Simulation summary

With r2SCAN meta-GGA, we obtain for Ga₃Pd₂NiHf₃ (space group P6̄) a Hf 5d orbital occupancy per atom of 3.0, a band center ε_5d − E_F of occupied Hf states of -2.64 eV, a Ni 3d orbital occupancy per atom of 8.7, a band center ε_3d − E_F of occupied Ni states of -2.55 eV, a Pd 4d orbital occupancy per atom of 9.1 and a band center ε_4d − E_F of occupied Pd states of -4.14 eV.
With r2SCAN meta-GGA, we obtain for NiTiZr (space group P4/nmm) a Zr 4d orbital occupancy per atom of 3.1, a band center ε_4d − E_F of occupied Zr states of -2.03 eV, a Ti 3d orbital occupancy per atom of 2.9, a band center ε_3d − E_F of occupied Ti states of -2.21 eV, a Ni 3d orbital occupancy per atom of 8.7 and a band center ε_3d − E_F of occupied Ni states of -2.99 eV.
With r2SCAN+rVV10, we obtain for BaSb₂As (space group C2/m) a Ba 5p orbital occupancy per atom of 6.0, a band center ε_5p − E_F of occupied Ba states of -13.99 eV, a Sb 5s orbital occupancy per atom of 1.8, a band center ε_5s − E_F of occupied Sb states of -9.32 eV, a Sb 5p orbital occupancy per atom of 3.7 and a band center ε_5p − E_F of occupied Sb states of -2.70 eV.
With r2SCAN+U, we obtain for MnTaNbO6 (space group P21212) a Mn 3d orbital occupancy per atom of 5.1, a Mn 3d-band center vs. VBM (occupied states) of -2.12 eV, a Ta 5d orbital occupancy per atom of 2.3, a Ta 5d-band center vs. VBM (occupied states) of -4.83 eV, a Nb 4d orbital occupancy per atom of 2.5 and a Nb 4d-band center vs. VBM (occupied states) of -4.86 eV.
Calculations on InZnHf₆ (space group P4/mmm) with r2SCAN meta-GGA yield an In 5p orbital occupancy per atom of 2.5 and a band center ε_5p − E_F of occupied In states of -2.70 eV.
With r2SCAN meta-GGA, we obtain for GaRhSc (space group P6̄2m) a Sc 3d orbital occupancy per atom of 1.7, a band center ε_3d − E_F of occupied Sc states of -2.30 eV, a Rh 4d orbital occupancy per atom of 8.4, a band center ε_4d − E_F of occupied Rh states of -2.71 eV, a Ga 4s orbital occupancy per atom of 1.2 and a band center ε_4s − E_F of occupied Ga states of -6.80 eV.
With r2SCAN meta-GGA, we obtain for CoRh2 (space group Cm) a Co 3d orbital occupancy per atom of 7.6, a band center ε_3d − E_F of occupied Co states of -2.83 eV, a Rh 4d orbital occupancy per atom of 8.2 and a band center ε_4d − E_F of occupied Rh states of -3.09 eV.
Calculations on Sn₃CaI₈ (space group R3̄m) with r2SCAN+rVV10 yield a Sn 5s orbital occupancy per atom of 2.0, a Sn 5s-band center vs. VBM (occupied states) of -5.42 eV, a Sn 5p orbital occupancy per atom of 1.7, an I 5p orbital occupancy per atom of 5.3 and an I 5p-band center vs. VBM (occupied states) of -2.18 eV.
With r2SCAN meta-GGA, we obtain for Pt₅Pd₂Sb (space group Pbam) a Pd 4d orbital occupancy per atom of 9.3, a band center ε_4d − E_F of occupied Pd states of -2.97 eV, a Pt 5d orbital occupancy per atom of 9.0, a band center ε_5d − E_F of occupied Pt states of -3.17 eV, a Sb 5s orbital occupancy per atom of 1.6 and a band center ε_5s − E_F of occupied Sb states of -10.67 eV.
With r2SCAN meta-GGA, we obtain for Hf₂NaK₃S₆ (space group C2/m) a K 3p orbital occupancy per atom of 6.0, a K 3p-band center vs. VBM (occupied states) of -13.09 eV, a Hf 5d orbital occupancy per atom of 2.5, a S 3p orbital occupancy per atom of 5.0 and a S 3p-band center vs. VBM (occupied states) of -1.68 eV.
Calculations on Sc4Rh2PtSn (space group R-3m) with r2SCAN meta-GGA yield a Sn 5s orbital occupancy per atom of 1.4, a band center ε_5s − E_F of occupied Sn states of -8.21 eV, a Sn 5p orbital occupancy per atom of 3.2 and a band center ε_5p − E_F of occupied Sn states of -3.11 eV.
Calculations on Ca3AuGa3Sn2 (space group P-62m) with r2SCAN meta-GGA yield an Au 5d orbital occupancy per atom of 9.6, a band center ε_5d − E_F of occupied Au states of -5.10 eV, a Ga 4s orbital occupancy per atom of 1.3, a band center ε_4s − E_F of occupied Ga states of -6.20 eV, a Ga 4p orbital occupancy per atom of 2.4 and a band center ε_4p − E_F of occupied Ga states of -3.14 eV.
With r2SCAN meta-GGA, we obtain for Al₂AgMgSc₄ (space group R3̄m) a Sc 3d orbital occupancy per atom of 1.9, a band center ε_3d − E_F of occupied Sc states of -1.56 eV, an Ag 4d orbital occupancy per atom of 9.7, a band center ε_4d − E_F of occupied Ag states of -5.37 eV, an Al 3p orbital occupancy per atom of 3.0 and a band center ε_3p − E_F of occupied Al states of -2.12 eV.
With r2SCAN+rVV10, we obtain for KTlPdBr4 (space group Pmmm) a K 3p orbital occupancy per atom of 6.0, a K 3p-band center vs. VBM (occupied states) of -12.53 eV, a Tl 6s orbital occupancy per atom of 2.0, a Tl 6s-band center vs. VBM (occupied states) of -3.46 eV, a Tl 6p orbital occupancy per atom of 0.8 and a Pd 4d orbital occupancy per atom of 8.9.
Calculations on Bi14MoO24 (space group P1) with r2SCAN meta-GGA yield an O 2p orbital occupancy per atom of 5.0 and an O 2p-band center vs. VBM (occupied states) of -2.35 eV.
With r2SCAN+rVV10, we obtain for U₂Tl₃RbTe₆ (space group C2/m) a U 5f orbital occupancy per atom of 2.9, a U 5f-band center vs. VBM (occupied states) of -0.62 eV, a Te 5s orbital occupancy per atom of 1.7, a Te 5s-band center vs. VBM (occupied states) of -10.43 eV, a Te 5p orbital occupancy per atom of 4.4 and a Te 5p-band center vs. VBM (occupied states) of -1.91 eV.
Calculations on SnCrMgLaO₆ (space group Pc) with r2SCAN+U yield a La 5d orbital occupancy per atom of 1.2, a La 5d-band center vs. VBM (occupied states) of -3.56 eV, a La 4f orbital occupancy per atom of 0.2, a La 4f-band center vs. VBM (occupied states) of -2.57 eV, a Cr 3d orbital occupancy per atom of 4.1 and a Cr 3d-band center vs. VBM (occupied states) of -2.20 eV.
With r2SCAN+rVV10, we obtain for EuAl2Cl8 (space group P2/c) a Eu 5d orbital occupancy per atom of 0.8, a Eu 5d-band center vs. VBM (occupied states) of -5.67 eV, a Eu 4f orbital occupancy per atom of 7.0, a Eu 4f-band center vs. VBM (occupied states) of -0.03 eV, an Al 3p orbital occupancy per atom of 0.8 and an Al 3p-band center vs. VBM (occupied states) of -6.39 eV.
With r2SCAN meta-GGA, we obtain for V₁₀Ge₆B (space group P3̄1m) a V 3d orbital occupancy per atom of 4.0, a band center ε_3d − E_F of occupied V states of -2.11 eV, a Ge 4s orbital occupancy per atom of 1.3, a band center ε_4s − E_F of occupied Ge states of -9.79 eV, a Ge 4p orbital occupancy per atom of 3.1 and a band center ε_4p − E_F of occupied Ge states of -3.96 eV.
With r2SCAN+rVV10, we obtain for Sb₂CNH₃F₁₄ (space group P2₁/m) a N 2p orbital occupancy per atom of 4.1, a N 2p-band center vs. VBM (occupied states) of -5.32 eV, a H 1s orbital occupancy per atom of 0.4, a H 1s-band center vs. VBM (occupied states) of -5.65 eV, a F 2p orbital occupancy per atom of 5.5 and a F 2p-band center vs. VBM (occupied states) of -1.65 eV.
Calculations on LiGeN (space group P6₃mc) with r2SCAN+rVV10 yield a Ge 4s orbital occupancy per atom of 1.3, a Ge 4s-band center vs. VBM (occupied states) of -6.69 eV, a Ge 4p orbital occupancy per atom of 1.8, a Ge 4p-band center vs. VBM (occupied states) of -3.20 eV, a N 2p orbital occupancy per atom of 4.3 and a N 2p-band center vs. VBM (occupied states) of -3.66 eV.
Calculations on C₈H₈Cl₃N₃O₄S₂ (space group P1̄) with r2SCAN+rVV10 yield a N 2p orbital occupancy per atom of 4.0, a N 2p-band center vs. VBM (occupied states) of -5.36 eV, a S 3p orbital occupancy per atom of 1.5, a S 3p-band center vs. VBM (occupied states) of -7.73 eV, a Cl 3p orbital occupancy per atom of 5.0 and a Cl 3p-band center vs. VBM (occupied states) of -3.05 eV.
With r2SCAN meta-GGA, we obtain for Co₂Fe₅ (space group R3̄m) a Fe 3d orbital occupancy per atom of 6.7, a band center ε_3d − E_F of occupied Fe states of -2.74 eV, a Co 3d orbital occupancy per atom of 7.8 and a band center ε_3d − E_F of occupied Co states of -2.70 eV.
Calculations on C19H14ClCuN3O (space group P-1) with r2SCAN+rVV10 yield a C 2p orbital occupancy per atom of 2.8, a C 2p-band center vs. VBM (occupied states) of -5.14 eV, an O 2p orbital occupancy per atom of 4.6, an O 2p-band center vs. VBM (occupied states) of -4.43 eV, a Cl 3p orbital occupancy per atom of 5.6 and a Cl 3p-band center vs. VBM (occupied states) of -2.29 eV.